Simulation summary

RPBE//rev-vdW-DF2 run on the reaction Ru(C2H5)Cp(CO)2* → Ru(C2H5)(CO)2* + (Cp)* on Ru(0001) precovered with 1.9 (Cp) per nm², 1.59 nm² cell (remark: DFT didn't follow the whole path; the reactant is unbound in this method, so this means little) finished: activation barrier from the adsorbed reactant = 1.26 eV
rev-vdW-DF2 run on hydroxylated α-Al2O3(0001), with 15.3 bridging OH per nm², band of the rock of CH3 bonded to N (mixed with the bend of OH bonded to two Al; antisymmetric N-C stretch of CH3 bonded to N; the 2nd highest in wavenumber of 3 such; 2 modes per cell) at the reacting site after the step O-H* + SiMe2(NMe2)2 → O-SiMe2(NMe2)* + HNMe2, 1.4 nm² cell (remark: such values missed their lab check in r2SCAN+rVV10; the product may have lower forms) finished: harmonic wavenumber (intensity-weighted mean) = 1147 cm-1
r²SCAN on HSE06 geometries run on ZrSiO4 in I41/amd, Al on Si's site next to Al on Si's site, charge -1, spin 1/2, about Cs symmetry, nucleus: Si with 4 O at 1.62 to 1.63 Å, 3.55 Å from the atom with the most spin, mean of 2 alike (remark: this charge is never the stable one) finished: net spin on the atom (in its Voronoi cell) = -0.001 electrons
HSE06 run on 4H-SiC in P63mc, Al on Si's site next to Cl on C's site, 4H polytype, charge +1, spin 1/2, on the hexagonal site of C and the hexagonal site of Si, about Cs symmetry, nucleus: C with 4 Si at 1.83 to 1.91 Å, 1.83 Å from the atom with the most spin finished: principal ¹³C hyperfine value (smallest in size) = 26.2 MHz, principal ¹³C hyperfine value (middle in size) = 26.4 MHz, principal ¹³C hyperfine value (largest in size) = 30.8 MHz, core-polarization part of the isotropic ¹³C hyperfine coupling = 0.37 MHz
HSE06 run on oxygen vacancy near the a-Hf0.5Zr0.5O2/a-SiO2 interface, 5.4 Å into the amorphous SiO2 from interface 1, total charge 0, reaction: Si-Si + H2 → Si-H + H-Si (remark: one path at one site in one model; not checked against measurements) finished: forward barrier = 3.38 eV
HSE06 run on diamond cubic Si in Fd-3m, sodium at an interstitial site adjacent to gold on a lattice site, in its lowest form at each charge (remark: the spin is unsure) finished: transition level above valence band (0/-1) = 0.79 eV, pressure coefficient of the transition level's height above the valence band (0/-1) = 8 meV/GPa, pressure coefficient of the transition level's depth below the conduction band (0/-1) = -26 meV/GPa
r²SCAN molecular dynamics run on Si2N2O, primary knock-on silicon atom, sinoite structure, axes c < b < a, bonded to 3 N and 1 O, 200-atom cell at 0 K, kicked along [0.4 -1 0.14], 32° from pointing at a bonded neighbour, on a line that passes 0.5 Å from the Si atom 3.0 Å ahead finished: greatest kinetic energy of any other atom (after a recoil of 11.9 eV) = 2.8 eV, greatest kinetic energy of any other atom (after a recoil of 17.2 eV) = 4.1 eV, greatest kinetic energy of any other atom (after a recoil of 20.6 eV) = 4.8 eV, greatest kinetic energy of any other atom (after a recoil of 24.8 eV) = 5.8 eV, greatest kinetic energy of any other atom (after a recoil of 29.7 eV) = 6.8 eV, greatest kinetic energy of any other atom (after a recoil of 35.7 eV) = 7.9 eV
PBEsol ΔSCF on HSE06 geometries run on amorphous Al2O3/amorphous InGa3Zn2O8 heterostructure, In atom (bonded to 5 O at 2.00 to 2.23 Å; 2.8 Å from the defect's centre; 1.6 Å into the amorphous InGa3Zn2O8 from the interface) at an O vacancy with added 2 H (charge +4; 0.4 Å into the amorphous Al2O3 from the interface) in a stack (remark: atoms' shifts narrowly missed their lab check; one small model of the interface; includes a wider rearrangement of the stack; an unsure alignment; the passivant doesn't stay bonded at the defect) finished: core-level In 3d binding-energy shift (relative to the mean line inside the amorphous InGa3Zn2O8 without the defect) = 0.97 eV, initial-state part of the In 3d shift (relative to the mean line inside the amorphous InGa3Zn2O8 without the defect) = 0.96 eV, final-state (screening) part of the In 3d shift (relative to the mean line inside the amorphous InGa3Zn2O8 without the defect) = 0.01 eV
HSE06 run on arsenic vacancy with 2 added fluorine atoms near the interface of Al2O3 on Ga-terminated GaAs(001), 1.7 Å into the GaAs from interface 1, the upper cation-terminated (001) face of GaAs against Al2O3 (remark: one site in one model; shallow levels aren't counted) finished: stable charge with the Fermi level at the VBM of GaAs = 1 e, stable charge with the Fermi level at the CBM of GaAs = -1 e
LAK on r²SCAN geometries run on a-InGaZnO (In:Ga:Zn = 1:3:2), O atom (bonded to 2 Ga and 1 Zn; 3.76 Å from the defect) at interstitial H (charge -1; as a hydroxyl; nearest metals Ga at 2.4 Å, Ga at 2.7 Å, Ga at 2.7 Å, Zn at 2.7 Å and Zn at 2.7 Å) (remark: such values missed their lab check; a learned potential made the glass; metals trap two of the electrons, and in HSE06 such forms are almost never as stable as charge +1; includes a lasting rearrangement of the glass; the sign means little, as η is near 1) finished: quadrupole coupling C_Q of ¹⁷O = -3.98 MHz
RPBE on r²SCAN geometries run on MoC in P-6m2, vacancy-mediated manganese diffusion, on Mo's site, paired with a vacancy of Mo (remark: not checked against measurements; activation energies built on it missed their lab check) finished: migration barrier (within the (001) plane) = 2.96 eV, upper bound on the migration barrier (in all three dimensions) = 3.27 eV, top of the highest hop in which the guest moves (above the lowest guest-vacancy pair) = 2.45 eV
HSE06 on r²SCAN+rVV10 geometries run on NaCl-type AlN with beryllium substituting for 18.8% of the cations and charge-balancing vacancies at 6.25% of the nitrogen positions, stress-free, one quasi-random Al39Be9N45 cell (remark: not checked against measurements) finished: highest filled level relative to the wurtzite phase's (aligned at the anions) = 0.79 eV, lowest empty level relative to the wurtzite phase's (aligned at the anions) = 0.83 eV